r²SCAN run on (110) tetragonal Sc₅AuCu₄ surface in #123, t_film = 9.2 Å finished: surface energy σ = 1.34 J/m²